First-principles data

crystal, symmetry, case, theory, remark, result
L12-ordered Cu₃Ag, -, -, LDA, -, mean atomic volume 12.2 A^3/atom
Al₄Ga₂N₃P₃, Cm, (100) in-plane biaxial strain of -1%, PET-OMAD-S (machine-learned potential), -, ΔE vs. the undeformed cell 2.247 meV atom⁻¹; mean in-plane normal stress in the tension-positive convention -2.360 GPa
AuLaO₂, Pnnm, -, r²SCAN, -, mean atomic volume 17.0 A^3/atom
GaPdMn2N, P4/mmm, -, PET-OMat-S (machine-learned potential), not the ground state, c44 30.64 GPa; Poisson's ratio from the Hill-averaged bulk and shear moduli 0.317; vL (polycrystal) 4.181 km s⁻¹; vt (polycrystal) 2.165 km s⁻¹; θD^el 308.3 K
BeNaAs, P4/nmm, -, PBEsol, -, "min. optical phonon freq. at Γ (imag. as negative) 102.2 cm^-1; orientationally averaged electronic relative permittivity εr,∞ 8.501; long-wavelength index of refraction (isotropic average) 2.916"
C49 ZrSi₂, -, "+2% equibiaxial strain in (010), other strain components zero", vdW-DF-cx, -, density of states within about 0.2 eV of the Fermi energy 0.265 states/eV per atom
TiPdGe, P-62m, "+2% uniaxial strain along [1-100], other dimensions held", r²SCAN, -, density of states within about 0.2 eV of the Fermi energy 0.443 states/eV per atom; ΔE vs. the undeformed cell 4.518 meV atom⁻¹; tension-positive uniaxial stress 4.615 GPa
ZnAg₃YLa, Cm, -, r²SCAN, -, lattice parameter a 10.77 Å; unit-cell parameter b 4.660 Å; lattice constant c 7.180 Å; crystallographic density Dx 7.580 g/cm³; average nearest-neighbor distance ⟨dNN⟩ 2.835 Å; interaxial angle β in the conventional cell 131.4 °
PdV, P4/mmm, -, r²SCAN, doubtful, average nearest-neighbor distance ⟨dNN⟩ 2.666 Å
C₂H₈MgN₂O₄S₂, P2₁/c, 2 GPa, HSE06+D3, -, longest O bond length in the first coordination shell 0.983 Å; relative volume change -11.17 %
Mn₆CrTi₅, Immm, -, revTPSS, -, density of states within about 0.4 eV of the Fermi energy 0.971 states/eV per atom
VHfS₃Se, Pm, -, r²SCAN+rVV10, -, bulk modulus B 37 GPa
Mg2SnS2Te, I4/mmm, -, HSE06, doubtful: it includes the strain energy of another functional's geometry, heat of formation -0.84 eV atom⁻¹
Pb2ZrO2Se2, I4/mmm, "+3% uniaxial strain along [110], other dimensions held", r²SCAN, -, effective mass of electrons 0.30 m_0
Au₂Sr₂PAs, P-6m2, uniaxial strain ∥ [11-20]: -1.2%, MACE-MPA-0 (machine-learned potential), -, ΔE vs. the undeformed cell 1.091 meV atom⁻¹; tension-positive uniaxial stress -1.189 GPa
SnZnCu₂SeTe₃, Ama2, -, vdW-DF-cx, -, density of states within about 0.4 eV of the Fermi energy 0.169 states/eV per atom
Al₃InAsSb₃, Amm2, -, PBEsol, -, mean atomic volume 28.9 A^3/atom
Al₅Co₂Ta, I4/mmm, -, EAM (force field), doubtful: it relaxed to a cell whose proportions differ from the given one's by over 8%, VRH shear modulus G 29.59 GPa; E_Hill 82.16 GPa; c11 150.7 GPa; c12 129.0 GPa; c13 115.9 GPa; c33 118.2 GPa
AlB₅N₅As, P-6m2, -, rev-vdW-DF2, -, hole eff. mass (directional harmonic avg.) 0.127 m_0; median optical transition energy 3.751 eV
NiS2, P-3m1, -, r²SCAN, -, density of states within about 0.2 eV of the Fermi energy 0.404 states/eV per atom; ⟨vF⟩ 4.176 10⁵ m/s
ScAsS₂, C2/c, -, PET-OMAD-S (machine-learned potential), without LO-TO splitting, maximum zone-center phonon frequency (no LO-TO splitting) 351 cm^-1
VHf₃C₃N, R3m, -, PBEsol, -, mean atomic volume 11.2 A^3/atom
Li₃RbS₂, C2/m, "+2.25% equibiaxial strain in (100), other strain components zero", PBEsol, -, ΔE vs. the undeformed cell 3.104 meV atom⁻¹; mean in-plane normal stress in the tension-positive convention 1.251 GPa
YHCl2, P63/mmc, +1% uniaxial strain along [1-100], GLLB-SC, -, hole eff. mass (directional harmonic avg.) 3.304 m_0